DFT results

KRb2Bi in F-43m by PBE+D3 (remark: doubtful: the cell and its end members may not have kept one structure) -> energy of mixing from Rb3Bi and K3Bi in the Fm-3m structure -8.562 meV/atom